DFT results

crystal & symmetry & functional & remark & result \\
\hline
CrRh & P4/mmm, No. 123 & r²SCAN & - & lattice parameter a 2.623 Å; unit-cell parameter c 3.662 Å; crystal density 10.21 g/cc; mean nearest-neighbor separation 2.606 Å; average distance between Rh and its 12 nearest neighbours 2.612 Å \\
Mo2CSi & Pmn21 & MACE-MPA-0 (machine-learned potential) & without LO-TO splitting & highest phonon wavenumber at q = 0 (without LO–TO splitting) 476 1/cm \\
AlTaTiW & F-43m, No. 216 & r²SCAN & - & B0 190 GPa \\
Br6NbV & I4/mmm, No. 139 & PBEsol & - & atomic volume 33 Å^3/atom \\